Relaxed structures from a DFT study of the reaction Hf-O + HBr → Hf-Br + H-O of one molecule with one Hf-O bond in amorphous HfSiO4

They can include metastable forms, forms that only their symmetry keeps from distorting, and reference structures, such as a clean host or a free molecule. Many lattices were held, and may come from another functional. Learned potentials proposed many of the starting structures, and made any amorphous part.

A cell of the film with the gas or its products, at a minimum along the reaction's path (1 Br, 1 H, 18 Hf, 72 O and 18 Si atoms), relaxed in r2SCAN+rVV10:
110
Lattice="11.5174 -0.1137 0.3405 -0.1137 11.4599 0.1998 0.3405 0.1998 11.2879" pbc="T T T"
O 4.481 -0.013 1.039
O 0.662 8.378 0.972
Hf 1.24 1.529 1.299
O 8.505 2.228 1.32
O 9.604 9 1.274
O 8.205 11.242 1.28
O 0.874 3.494 1.363
H 3.268 4.319 1.394
O 11.105 0.414 1.489
Si 8.435 3.891 1.507
Si 10.674 7.763 1.478
Br 3.983 3.101 1.691
O 9.937 4.266 1.943
O 7.443 6.992 1.951
O 3.375 9.195 2.086
O 2.503 6.238 2.197
Hf 7.663 9.213 2.201
Si 4.393 10.372 2.449
Hf 1.858 8.133 2.499
O 5.86 9.764 2.638
Hf 9.614 0.585 2.714
Si 11.228 3.699 2.756
O 7.435 4.16 2.76
O 10.517 7.085 2.943
O 1.975 0.889 2.962
O 4.947 6.324 3.304
O 10.913 2.262 3.497
Si 3.393 5.941 3.51
Hf 6.875 6.226 3.731
O 8.194 10.673 3.728
O 0.941 9.364 3.756
O 11.447 4.833 3.89
O 4.019 11.104 3.857
O 7.801 8.167 4.071
Si 2.923 0.591 4.213
O 8.652 1.661 4.219
Si 10.378 6.036 4.203
O 2.991 4.642 4.336
O 8.835 5.528 4.381
O 2.801 7.265 4.408
O 10.794 11.313 4.663
Hf 7.848 3.545 4.798
O 3.571 1.859 4.939
O 6.245 4.701 4.909
Si 0.426 10.353 4.881
Hf 7.289 0.21 5.025
O 6.488 2.076 5.284
O 10.89 6.734 5.537
O 1.748 11.246 5.478
Hf 10.562 1.574 5.644
Si 7.581 8.323 5.681
O 0.848 2.329 5.822
O 3.92 9.087 5.837
O 9.72 3.468 5.857
Hf 2.494 3.582 5.933
O 6.69 6.991 5.872
Si 3.13 7.677 5.947
O 6.551 9.587 5.981
O 8.673 0.191 6.348
O 5.208 11.461 6.304
O 11.313 9.396 6.467
O 8.821 8.577 6.638
Hf 4.973 1.95 6.694
O 4.49 3.909 6.667
Si 5.046 9.897 6.655
Hf 5.8 5.4 6.825
O 4.011 6.607 6.806
O 1.73 7.696 6.761
O 7.69 4.294 6.909
O 1.765 4.905 7.112
O 11.052 0.308 7.21
Si 9.256 4.114 7.32
Hf 11.241 7.439 7.324
O 3.049 1.969 7.39
Hf 1.468 0.813 7.502
Hf 9.628 10.234 7.623
O 9.866 5.495 7.927
O 6.325 2.075 8.133
O 4.799 9.682 8.217
O 9.701 2.848 8.251
Hf 2.39 6.279 8.436
O 2.281 10.649 8.398
O 6.006 5.702 8.77
O 0.402 6.561 8.79
O 10.488 8.671 8.787
O 0.554 1.929 8.856
O 2.928 8.085 9.136
Si 3.357 9.617 9.081
O 8.759 10.447 9.371
Si 10.661 2.486 9.552
O 3.516 5.178 9.621
Si 6.01 2.102 9.706
O 4.799 1.054 9.847
O 8.59 7.091 9.874
Si 5.085 5.097 9.976
Hf 10.242 5.747 10.012
O 5.587 3.572 10.191
O 10.794 3.893 10.34
O 9.819 1.402 10.406
Hf 9.301 8.941 10.474
O 3.723 10.15 10.565
O 7.206 1.594 10.668
Si 3.983 0.194 10.928
O 2.56 0.899 11.133
O 5.48 5.994 11.276
Si 8.574 1.279 11.402
Hf 7.263 6.774 11.372
O 8.424 4.99 11.48
O 10.591 7.064 11.496
O 7.52 8.857 11.459

A cell of the film with the gas or its products, at a minimum along the reaction's path (1 Br, 1 H, 18 Hf, 72 O and 18 Si atoms), relaxed in r2SCAN+rVV10:
110
Lattice="11.5174 -0.1137 0.3405 -0.1137 11.4599 0.1998 0.3405 0.1998 11.2879" pbc="T T T"
O 0.66 8.411 0.961
O 4.423 11.378 1.196
Hf 1.252 1.537 1.269
O 8.556 2.239 1.319
O 9.602 9.015 1.263
O 8.2 11.262 1.264
O 0.95 3.496 1.396
O 11.124 0.411 1.473
Si 8.489 3.903 1.502
Si 10.678 7.781 1.46
Br 4.511 3.026 1.948
O 10.002 4.282 1.9
O 7.459 6.99 1.951
O 3.388 9.178 2.086
O 2.473 6.258 2.17
Hf 7.672 9.207 2.201
Si 4.412 10.349 2.439
Hf 1.857 8.132 2.486
Hf 9.621 0.595 2.69
O 5.873 9.743 2.667
Si 11.27 3.711 2.751
O 7.505 4.174 2.765
O 2.014 0.927 2.928
O 10.523 7.087 2.92
H 4.249 2.729 3.347
O 4.95 6.296 3.268
Si 3.388 5.913 3.445
O 10.914 2.273 3.477
Hf 6.872 6.223 3.725
O 8.212 10.676 3.712
O 0.952 9.365 3.759
O 4.028 11.101 3.838
O 11.453 4.841 3.895
O 7.794 8.165 4.073
Si 2.935 0.588 4.186
O 8.659 1.659 4.212
Si 10.385 6.05 4.191
O 2.976 4.614 4.28
O 8.845 5.545 4.388
O 2.824 7.236 4.389
O 10.807 11.319 4.645
Hf 7.869 3.551 4.79
O 3.6 1.88 4.881
O 6.251 4.689 4.897
Si 0.431 10.358 4.873
Hf 7.288 0.208 5.005
O 6.504 2.079 5.3
O 10.899 6.763 5.517
O 1.758 11.263 5.454
Hf 10.564 1.575 5.62
Si 7.57 8.322 5.681
O 0.854 2.325 5.796
O 9.738 3.47 5.849
O 3.921 9.082 5.819
Hf 2.487 3.594 5.906
O 6.684 6.987 5.878
Si 3.142 7.661 5.922
O 6.54 9.59 5.975
O 8.661 0.184 6.338
O 5.204 11.473 6.31
O 11.32 9.415 6.468
O 4.473 3.912 6.612
O 8.814 8.587 6.63
Si 5.034 9.903 6.646
Hf 4.99 1.966 6.711
O 1.737 7.695 6.732
Hf 5.803 5.381 6.822
O 4.022 6.605 6.807
O 7.712 4.316 6.881
O 1.757 4.914 7.081
O 11.041 0.322 7.197
O 3.053 1.96 7.343
Si 9.27 4.128 7.306
Hf 11.25 7.448 7.309
Hf 1.457 0.824 7.477
Hf 9.624 10.237 7.616
O 9.879 5.51 7.91
O 6.29 2.247 8.171
O 9.699 2.867 8.249
O 4.771 9.689 8.207
Hf 2.384 6.284 8.419
O 2.25 10.651 8.369
O 0.565 1.948 8.837
O 5.984 5.532 8.781
O 0.402 6.57 8.774
O 10.476 8.667 8.776
O 2.903 8.089 9.116
Si 3.323 9.621 9.06
O 8.757 10.451 9.365
Si 10.669 2.502 9.54
O 3.474 5.188 9.625
Si 5.987 2.133 9.745
O 4.895 0.95 9.795
O 8.572 7.086 9.864
Si 5.027 5.058 10.019
Hf 10.244 5.759 9.998
O 10.809 3.908 10.328
O 9.839 1.41 10.396
O 5.407 3.509 10.355
Hf 9.291 8.938 10.466
O 3.651 10.148 10.553
O 7.241 1.684 10.657
Si 4.024 0.178 10.906
O 2.664 1.001 11.118
O 5.476 6.009 11.259
Si 8.591 1.304 11.393
Hf 7.264 6.765 11.377
O 8.442 4.991 11.477
O 10.588 7.095 11.468
O 7.515 8.851 11.46

A cell of the film with the gas or its products, at a minimum along the reaction's path (1 Br, 1 H, 18 Hf, 72 O and 18 Si atoms), relaxed in r2SCAN+rVV10:
110
Lattice="11.5174 -0.1137 0.3405 -0.1137 11.4599 0.1998 0.3405 0.1998 11.2879" pbc="T T T"
O 2.341 0.101 0.391
O 8.243 2.45 1.014
O 0.742 8.363 1.1
O 4.777 11.152 1.188
Hf 1.587 1.648 1.283
O 9.682 9.05 1.258
O 8.322 11.367 1.342
O 11.213 1.043 1.409
Si 8.365 3.999 1.408
Br 3.861 2.991 1.455
Si 10.729 7.777 1.488
O 0.918 3.732 1.625
H 1.562 4.484 1.698
O 9.894 4.185 1.924
O 7.34 7.115 1.965
O 2.399 6.187 2.196
O 3.84 8.988 2.27
Hf 7.79 9.269 2.268
Hf 2.082 8.189 2.522
Si 4.619 10.369 2.585
Hf 9.824 0.6 2.73
O 7.389 4.301 2.675
Si 11.08 3.739 2.912
O 10.383 7.136 2.945
O 1.775 1.159 3.123
O 6.142 10.228 3.18
O 4.882 6.216 3.298
Si 3.331 5.819 3.477
O 8.342 1.616 3.687
O 10.763 2.361 3.696
Hf 6.823 6.208 3.713
O 1.103 9.45 3.723
O 8.624 10.505 3.715
O 3.792 11.171 3.697
O 11.347 4.923 3.952
O 7.776 8.134 4.104
Si 2.856 0.689 4.21
Si 10.285 6.131 4.237
O 2.898 4.549 4.327
O 8.774 5.542 4.404
O 2.761 7.174 4.383
Hf 7.299 0.109 4.7
Hf 7.796 3.467 4.657
O 10.932 11.421 4.671
O 3.607 1.894 4.927
O 6.237 4.635 4.879
Si 0.508 10.4 4.859
O 6.587 1.976 5.29
O 1.796 11.275 5.523
O 10.832 6.794 5.574
Si 7.624 8.236 5.726
O 4.036 8.959 5.703
Hf 10.61 1.595 5.794
O 9.593 3.404 5.796
O 6.696 6.924 5.893
Si 3.156 7.609 5.904
O 0.879 2.315 5.959
Hf 2.552 3.538 6
O 5.21 11.377 6.004
O 8.747 0.211 6.074
O 6.663 9.538 6.059
O 11.317 9.443 6.386
Si 5.097 9.858 6.524
Hf 5.017 1.822 6.613
O 4.537 3.803 6.69
O 1.762 7.725 6.728
O 8.892 8.466 6.666
Hf 5.825 5.318 6.835
O 3.988 6.516 6.775
O 7.593 4.127 6.96
O 1.785 4.854 7.163
O 11.053 0.267 7.309
Si 9.175 4.018 7.307
Hf 11.262 7.571 7.309
O 3.101 1.846 7.387
Hf 9.541 10.271 7.533
Hf 1.481 0.775 7.594
O 9.71 5.39 7.979
O 9.852 2.725 8.092
O 4.767 9.761 8.078
O 6.162 1.761 8.189
Hf 2.396 6.264 8.425
O 2.26 10.619 8.524
O 6.007 5.751 8.75
O 0.36 6.595 8.705
O 10.553 8.845 8.78
O 0.598 1.906 8.972
Si 3.42 9.594 9.05
O 3 8.059 9.087
O 8.619 10.446 9.243
Si 10.662 2.455 9.538
O 3.554 5.17 9.605
Si 5.9 1.997 9.758
O 8.618 7.268 9.877
Si 5.131 5.085 9.967
Hf 10.199 5.792 9.983
O 4.547 1.176 10.087
O 5.718 3.567 10.082
O 9.73 1.395 10.322
O 10.709 3.905 10.263
Hf 9.327 9.083 10.437
O 3.966 10.025 10.51
O 7.1 1.338 10.617
O 5.544 6.002 11.253
Si 4.025 11.439 11.278
Si 8.504 1.319 11.368
Hf 7.247 6.94 11.355
O 8.48 5.235 11.454
O 10.7 7.078 11.488
O 7.569 9.032 11.528

A cell of the film after the reaction (1 Br, 1 H, 18 Hf, 72 O and 18 Si atoms), relaxed in r2SCAN+rVV10:
110
Lattice="11.5174 -0.1137 0.3405 -0.1137 11.4599 0.1998 0.3405 0.1998 11.2879" pbc="T T T"
O 2.326 0.136 0.35
O 8.265 2.417 1.01
O 0.73 8.379 1.106
O 9.654 8.899 1.159
O 4.752 11.187 1.192
Hf 1.58 1.664 1.277
O 8.354 11.315 1.294
O 11.205 1.052 1.408
Br 3.835 3.025 1.437
Si 8.346 3.972 1.41
Si 10.749 7.684 1.498
O 0.897 3.741 1.63
H 1.535 4.499 1.694
O 9.857 4.154 1.965
O 7.351 7.108 1.957
O 2.385 6.197 2.206
Hf 7.796 9.258 2.25
O 3.833 9.003 2.259
Hf 2.074 8.202 2.518
Si 4.616 10.38 2.577
Hf 9.833 0.609 2.739
O 7.361 4.286 2.671
Si 11.068 3.744 2.928
O 10.405 7.194 3.023
O 1.787 1.149 3.109
O 6.148 10.235 3.152
O 4.872 6.223 3.296
Si 3.319 5.833 3.485
O 8.33 1.622 3.662
O 10.772 2.361 3.715
Hf 6.812 6.206 3.707
O 1.115 9.47 3.723
O 8.631 10.5 3.685
O 3.809 11.175 3.712
O 11.34 4.933 3.959
O 7.757 8.137 4.091
Si 2.863 0.696 4.208
O 2.894 4.565 4.343
Si 10.282 6.139 4.271
O 8.764 5.551 4.397
O 2.758 7.191 4.39
O 11.044 -0.03 4.471
Hf 7.284 0.118 4.673
Hf 7.793 3.473 4.655
O 3.607 1.906 4.925
O 6.234 4.641 4.884
Si 0.508 10.411 4.856
O 6.577 1.979 5.271
O 1.795 11.288 5.525
O 10.818 6.751 5.64
Si 7.616 8.238 5.713
O 4.03 8.969 5.721
Hf 10.615 1.621 5.803
O 9.591 3.423 5.798
O 6.686 6.93 5.889
Si 3.148 7.618 5.915
O 8.74 0.237 6.034
O 0.887 2.324 5.959
Hf 2.556 3.548 6.013
O 6.665 9.548 6.044
O 5.211 11.383 6.013
O 11.313 9.444 6.374
Si 5.103 9.863 6.532
Hf 5.022 1.828 6.615
O 8.89 8.466 6.647
O 4.541 3.809 6.702
O 1.753 7.73 6.74
Hf 5.828 5.324 6.841
O 3.981 6.52 6.78
O 7.591 4.126 6.959
O 1.782 4.849 7.19
O 11.049 0.267 7.295
Si 9.173 4.021 7.321
Hf 11.247 7.595 7.34
O 3.106 1.841 7.384
Hf 9.516 10.293 7.481
Hf 1.492 0.755 7.573
O 9.698 5.372 8.029
O 9.864 2.707 8.073
O 4.796 9.756 8.09
O 6.181 1.776 8.181
Hf 2.395 6.273 8.433
O 2.282 10.608 8.505
O 0.354 6.631 8.72
O 6.036 5.768 8.755
O 10.525 8.923 8.792
O 0.605 1.871 8.958
O 3.021 8.06 9.095
Si 3.44 9.594 9.053
O 8.493 10.474 9.136
Si 10.672 2.422 9.52
O 3.576 5.179 9.593
Si 5.915 2.005 9.75
Si 5.151 5.095 9.965
O 8.727 7.296 9.968
O 4.558 1.189 10.07
O 5.739 3.576 10.079
Hf 10.245 5.756 10.05
O 9.732 1.353 10.29
O 10.73 3.854 10.271
Hf 9.241 9.197 10.39
O 3.97 10.04 10.513
O 7.105 1.333 10.615
O 5.558 6.008 11.254
Si 4.018 11.463 11.266
Si 8.517 1.296 11.352
Hf 7.263 6.943 11.356
O 8.463 5.202 11.451
O 7.506 9.047 11.513
O 10.868 6.759 11.667

A cell of the film after the reaction (1 Br, 1 H, 18 Hf, 72 O and 18 Si atoms), relaxed in r2SCAN+rVV10:
110
Lattice="11.2157 -0.1662 -0.1465 -0.1664 11.2739 -0.4924 -0.1392 -0.4889 11.7162" pbc="T T T"
O 2.574 9.454 -0.341
O -0.042 6.518 -0.059
O 6.96 9.077 -0.095
Si 8.039 10.354 -0.131
Si 9.214 3.073 -0.002
O 8.46 6.827 0.019
Si 2.096 2.226 0.144
O 1.005 3.396 0.148
O 7.646 3.416 0.32
O 5.776 5.088 0.333
Hf 6.088 7.247 0.363
O 9.541 10.229 0.423
Hf 0.137 4.884 1.027
O 7.523 0.34 1.065
O 0.936 8.512 1.139
O 4.611 8.142 1.184
O 9.912 2.966 1.487
Si 8.692 6.806 1.623
Hf 2.936 9.146 1.601
Hf 5.754 0.721 1.813
O 2.358 1.984 1.751
Hf 10.723 9.492 1.771
O 3.733 11.092 1.818
O 5.676 2.613 1.953
O 1.585 5.716 2.067
O 7.153 6.453 2.093
O 9.72 5.622 2.167
O 9.333 8.126 2.256
Hf 6.305 4.411 2.353
O 1.386 10.764 2.352
Si 2.599 0.747 2.689
O 2.627 8.012 3.191
O 4.788 4.788 3.446
Si 1.816 6.647 3.361
Hf 9.871 2.486 3.521
O 10.43 9.991 3.682
O 6.062 0.319 3.752
O 7.717 4.031 3.772
Si 10.29 5.696 3.78
O 0.072 1.439 3.865
O 10.844 4.217 3.91
O 0.275 7.021 3.874
O 8.468 1.242 4.079
O 2.673 1.377 4.205
O 2.519 5.752 4.503
H 3.49 1.272 4.734
Si 7.076 0.918 4.846
Si 4.047 5.334 4.767
O 9.316 6.446 4.777
Hf 10.13 8.348 4.972
Hf 0.987 0.046 5.053
O 4.933 6.62 5.186
O 8.301 8.986 5.161
O 0.921 9.358 5.298
O 6.562 2.363 5.446
Si 7.488 3.692 5.374
O 5.691 9.051 5.735
O 9.037 3.356 5.878
O 3.975 4.241 5.951
Si 7.164 9.685 6.028
O 7.255 -0.021 6.159
Br 3.608 -0.287 6.301
Si 4.933 7.763 6.297
O 6.896 4.808 6.359
O 0.711 1.028 6.67
O 0.743 6.803 6.732
O 3.444 7.895 6.933
O 10.421 8.614 6.965
Hf 1.506 8.663 7.046
O 0.05 4.215 7.251
Si 9.715 3.617 7.363
Si 3.606 4.21 7.524
O 5.784 7.278 7.635
O 7.487 9.392 7.619
Si 0.792 5.575 7.757
O 3.099 2.779 7.923
O 2.436 5.337 7.935
O 8.985 4.866 8.149
Hf 1.966 1.159 8.185
O 9.501 2.262 8.212
Hf 6.856 5.533 8.196
O 1.601 10.398 8.165
O 4.787 4.966 8.371
Hf 9.433 9.119 8.598
O 10.133 -0.301 8.921
O 8.051 7.128 9.01
O 1.99 8.118 9.043
Hf 3.74 6.866 9.066
O 0.21 5.916 9.229
O 3.778 0.603 9.341
Si 10.239 1.259 9.275
Hf 6.462 8.551 9.327
O 4.506 8.959 9.335
O 0.58 1.861 9.397
Hf 2.814 10.132 9.791
O 7.18 4.47 9.87
O 10.403 7.932 9.934
Hf 9.525 5.856 10.033
O 7.931 9.9 9.955
O 5.619 6.75 10.091
O 5.667 2.381 10.278
Si 4.425 1.401 10.6
O 9.427 1.386 10.714
O 2.797 6.299 10.65
Hf 1.097 7.379 10.805
Si 6.423 3.613 10.985
O 9.662 3.952 11.066
O 3.312 2.393 11.237
O 1.79 0.25 11.253
O 4.723 0.13 11.593

A cell of the film after the reaction (1 Br, 1 H, 18 Hf, 72 O and 18 Si atoms), relaxed in r2SCAN+rVV10:
110
Lattice="11.5174 -0.1137 0.3405 -0.1137 11.4599 0.1998 0.3405 0.1998 11.2879" pbc="T T T"
O 4.508 0.093 1.008
O 0.683 8.39 1.014
O 8.227 11.233 1.244
Hf 1.209 1.488 1.29
O 0.943 3.462 1.333
O 9.587 8.963 1.336
O 8.52 2.204 1.383
Si 8.457 3.874 1.546
Si 10.698 7.775 1.488
O 11.123 0.302 1.561
O 9.979 4.249 1.919
O 7.462 6.956 1.922
O 3.322 9.361 2.081
O 2.536 6.298 2.18
Hf 7.659 9.198 2.154
Si 4.423 10.467 2.414
Hf 1.911 8.168 2.508
O 5.848 9.764 2.501
Hf 9.591 0.551 2.725
Si 11.287 3.692 2.71
O 7.478 4.137 2.817
O 2.169 1.043 2.901
O 10.522 7.018 2.903
O 5.008 6.292 3.247
O 10.971 2.236 3.428
Si 3.447 5.938 3.453
Hf 6.915 6.203 3.723
O 8.143 10.69 3.725
O 0.957 9.334 3.793
O 11.487 4.795 3.876
O 4.148 11.185 3.86
O 7.73 8.162 3.993
Si 3.03 0.666 4.201
O 3.058 4.611 4.242
Si 10.422 6.007 4.181
O 8.709 1.66 4.271
O 8.884 5.515 4.398
O 2.918 7.268 4.404
O 10.819 11.285 4.657
Hf 7.877 3.547 4.859
Si 0.491 10.374 4.885
O 3.673 1.899 4.986
O 6.28 4.721 4.952
Hf 7.308 0.23 5.092
O 6.54 2.1 5.408
O 1.804 11.309 5.401
Hf 10.693 1.642 5.543
O 10.966 6.743 5.483
Si 7.587 8.384 5.597
O 0.934 2.408 5.722
O 9.772 3.458 5.903
Hf 2.557 3.645 5.905
O 6.796 7.016 5.922
Si 3.206 7.699 5.943
O 3.93 9.147 5.872
O 6.523 9.613 5.899
O 8.906 8.79 6.352
O 5.257 11.499 6.442
O 8.625 0.136 6.46
O 11.448 9.433 6.53
O 4.521 3.956 6.674
O 1.805 7.717 6.747
Si 5.084 9.916 6.688
Hf 4.974 1.99 6.799
O 4.106 6.656 6.824
O 7.764 4.382 6.916
Hf 5.865 5.423 6.875
O 1.812 5.005 7.045
O 11.102 0.387 7.095
Si 9.311 4.156 7.335
Hf 11.317 7.38 7.283
O 3.024 2.039 7.408
Hf 1.492 0.807 7.542
Hf 9.755 10.229 7.534
O 10.002 5.523 7.882
O 6.313 2.344 8.236
O 2.612 10.74 8.222
O 4.991 9.59 8.256
O 9.635 2.949 8.361
Hf 2.459 6.323 8.428
O 10.179 8.432 8.57
O 0.561 2.064 8.769
O 0.48 6.615 8.798
O 6.009 5.521 8.857
Si 3.494 9.643 9.049
O 2.996 8.131 9.114
O 8.5 10.29 9.227
H 7.597 10.623 9.319
Si 10.679 2.56 9.572
O 3.489 5.173 9.642
O 4.869 1.02 9.774
Si 5.995 2.181 9.797
O 8.611 6.975 9.904
Hf 10.323 5.77 9.977
Si 5.03 5.053 10.085
Br 11.544 10.431 10.172
O 9.845 1.473 10.436
O 10.865 3.943 10.395
O 5.43 3.52 10.496
Hf 9.384 8.837 10.458
O 3.749 10.19 10.556
O 7.237 1.605 10.668
Si 4.011 0.242 10.898
O 2.614 1.005 11.098
O 5.441 6.025 11.319
Si 8.601 1.307 11.426
Hf 7.263 6.712 11.372
O 10.626 7.144 11.438
O 7.591 8.827 11.4
O 8.385 4.925 11.52

A cell of the film after the reaction (1 Br, 1 H, 18 Hf, 72 O and 18 Si atoms), relaxed in r2SCAN+rVV10:
110
Lattice="11.2157 -0.1662 -0.1465 -0.1664 11.2739 -0.4924 -0.1392 -0.4889 11.7162" pbc="T T T"
O 2.572 9.429 -0.394
O -0.01 6.458 -0.158
O 6.952 9.098 -0.103
Si 8.111 10.31 -0.15
Si 9.19 3.005 -0.008
O 8.546 6.889 0.082
Si 2.263 2.152 0.223
O 1.135 3.278 0.257
O 7.651 3.429 0.353
O 5.736 5.048 0.365
Hf 6.147 7.203 0.359
O 9.574 10.141 0.483
Hf 0.196 4.829 0.921
O 7.614 0.344 0.986
O 0.892 8.438 1.052
O 4.642 8.015 1.191
O 9.93 2.86 1.444
Hf 2.959 9.036 1.527
Si 8.744 6.776 1.686
Hf 5.827 0.63 1.776
O 2.625 1.823 1.784
Hf 10.873 9.501 1.78
O 3.873 10.894 1.765
O 5.714 2.523 1.956
O 9.84 5.561 2.006
O 1.509 5.623 2.135
O 7.201 6.379 2.084
O 1.478 10.678 2.189
Hf 6.298 4.34 2.346
O 9.369 8.121 2.381
Si 2.798 0.592 2.775
O 2.528 7.949 3.117
O 4.798 4.765 3.449
Si 1.765 6.586 3.401
Hf 9.879 2.356 3.463
Si 10.266 5.567 3.649
O 6.17 0.201 3.695
O 7.726 3.956 3.73
O 0.058 1.284 3.796
O 10.779 9.739 3.789
O 10.77 4.101 3.928
O 0.224 6.897 3.981
O 8.507 1.157 4.17
O 9.016 6.343 4.234
O 2.866 0.96 4.319
O 2.548 5.761 4.538
Hf 9.681 8.26 4.624
Si 7.05 0.9 4.836
Si 4.083 5.338 4.769
Hf 1.22 0.074 5.042
O 8.024 9.154 4.967
O 4.987 6.637 5.154
O 6.496 2.355 5.34
Si 7.458 3.654 5.335
O 1.907 9.696 5.291
O 5.506 9.154 5.831
O 8.983 3.345 5.887
O 3.996 4.263 5.964
Si 6.992 9.777 6.046
O 7.114 0.075 6.243
Si 4.948 7.734 6.314
O 6.842 4.734 6.35
O 10.665 9.214 6.564
H 10.779 10.192 6.569
O 0.948 0.959 6.747
O 0.756 6.893 6.735
Br 9.097 6.967 6.826
Hf 1.63 8.708 6.916
O 3.479 7.768 6.975
O -0.025 4.259 7.21
Si 9.679 3.543 7.359
Si 3.58 4.216 7.516
O 5.856 7.258 7.617
O 7.441 9.429 7.593
Si 0.75 5.613 7.708
O 3.108 2.778 7.939
O 2.383 5.315 7.908
O 1.816 10.431 8.044
O 9.499 2.113 8.087
Hf 6.837 5.487 8.178
O 8.901 4.637 8.298
Hf 1.967 1.224 8.4
O 4.76 4.973 8.377
Hf 9.415 9.061 8.487
O 10.205 -0.354 8.88
O 2.007 8.168 8.988
Hf 3.711 6.852 9.065
O 0.131 5.939 9.165
O 7.938 7.048 9.242
O 3.886 0.609 9.279
Si 10.191 1.212 9.254
O 4.535 8.94 9.28
Hf 6.482 8.508 9.351
O 0.487 1.936 9.461
Hf 2.905 10.098 9.746
O 10.407 7.984 9.808
O 8.06 9.798 9.93
O 7.149 4.565 9.97
Hf 9.474 5.76 10.059
O 5.512 6.766 10.138
O 5.761 2.362 10.25
Si 4.528 1.364 10.564
O 2.695 6.265 10.597
O 9.317 1.334 10.653
Hf 1.047 7.403 10.704
Si 6.42 3.615 11.016
O 9.676 3.864 11.042
O 1.889 0.28 11.131
O 3.432 2.354 11.243
O 4.808 0.068 11.53

A cell of the film after the reaction (1 Br, 1 H, 18 Hf, 72 O and 18 Si atoms), relaxed in r2SCAN+rVV10:
110
Lattice="11.2157 -0.1662 -0.1465 -0.1664 11.2739 -0.4924 -0.1392 -0.4889 11.7162" pbc="T T T"
O 2.552 9.444 -0.4
O -0.08 6.456 -0.196
Si 8.122 10.325 -0.203
O 6.97 9.112 -0.124
Si 9.159 2.953 0.045
O 8.502 6.866 0.121
Si 2.257 2.17 0.24
O 1.133 3.305 0.272
O 7.629 3.419 0.382
O 5.721 5.058 0.39
Hf 6.148 7.222 0.362
O 9.631 10.095 0.352
Hf 0.174 4.843 0.927
O 7.661 0.338 1.004
O 0.868 8.438 1.039
O 4.653 8.068 1.18
O 9.918 2.839 1.484
Hf 2.955 9.067 1.518
Si 8.714 6.788 1.74
Hf 5.841 0.625 1.772
O 2.587 1.829 1.801
Hf 10.86 9.497 1.797
O 3.861 10.924 1.765
O 5.72 2.514 1.985
O 9.826 5.566 2.009
O 1.502 5.662 2.099
O 7.165 6.39 2.119
O 1.459 10.683 2.166
O 9.355 8.156 2.349
Hf 6.258 4.349 2.379
Si 2.771 0.597 2.792
O 2.543 7.964 3.1
Si 1.766 6.609 3.379
Hf 9.879 2.385 3.52
O 4.772 4.715 3.52
Si 10.271 5.607 3.648
O 6.174 0.167 3.682
O 7.699 3.988 3.749
O 0.049 1.31 3.85
O 10.774 9.763 3.791
O 10.775 4.144 3.949
O 0.228 6.94 3.947
O 8.49 1.173 4.162
O 9.021 6.404 4.197
O 2.835 0.952 4.336
O 2.516 5.754 4.508
Hf 9.736 8.292 4.717
Si 7.034 0.893 4.818
Si 4.029 5.315 4.814
O 8.031 9.157 4.939
Hf 1.194 0.101 5.12
O 4.94 6.608 5.2
O 6.466 2.343 5.314
Si 7.416 3.649 5.34
O 1.913 9.714 5.302
O 5.493 9.133 5.801
O 8.959 3.355 5.875
O 3.874 4.266 6.027
Si 6.974 9.768 5.99
O 7.087 0.07 6.222
Si 4.896 7.742 6.325
O 6.771 4.682 6.384
O 10.646 9.065 6.529
O 0.738 6.872 6.678
O 1.044 1.11 6.761
Br 8.946 6.881 6.814
Hf 1.504 8.76 6.915
O 3.436 7.798 6.997
O -0.074 4.289 7.289
Si 9.631 3.553 7.359
O 7.447 9.447 7.545
Si 3.499 4.249 7.592
O 5.827 7.281 7.631
Si 0.678 5.676 7.731
O 2.3 5.344 8.002
O 9.428 2.136 8.094
O 3.09 2.822 8.093
O 1.777 10.455 8.073
Hf 6.795 5.5 8.182
Hf 9.443 9.184 8.207
O 8.825 4.606 8.312
O 4.711 5.027 8.393
Hf 1.935 1.254 8.475
O 10.165 -0.267 8.812
O 1.979 8.17 8.988
O -0.025 6.142 9.137
Hf 3.708 6.907 9.054
O 3.886 0.612 9.295
Si 10.145 1.269 9.26
O 7.947 7.022 9.292
Hf 6.513 8.508 9.348
O 4.545 8.958 9.301
O 0.426 2.005 9.493
Hf 2.894 10.105 9.735
O 10.508 8.41 9.853
O 8.067 9.81 9.879
O 7.16 4.593 10.022
Hf 9.339 5.623 10.112
O 5.508 6.779 10.145
O 5.749 2.394 10.251
Si 4.527 1.377 10.573
O 2.693 6.286 10.617
H 10.201 8.937 10.635
O 9.278 1.31 10.674
Hf 1.064 7.376 10.707
Si 6.409 3.625 11.047
O 1.879 0.318 11.11
O 9.648 3.805 11.07
O 3.438 2.362 11.275
O 4.832 0.089 11.54
